Simulation summary

Cu2Nb8O21 [C2/m] | r2SCAN+SOC | valence spin splitting 0.00 meV | valence spin splitting coefficient α 0.00 eV Å | conduction spin splitting 0.00 meV | conduction spin splitting coefficient α 0.00 eV Å